Calculated properties

an isolated pair of neutral C and I atoms, lowest electronic state found, classical scattering by the repulsive part of the potential, by centre-of-mass energy; scalar-relativistic PBE0 (remark: not checked against measurements); cross section for momentum transfer at an energy of 100 eV: 3.08 Å²; cross section for momentum transfer at an energy of 300 eV: 1.72 Å²; cross section for momentum transfer at an energy of 1000 eV: 0.802 Å²; cross section for momentum transfer at an energy of 3000 eV: 0.345 Å²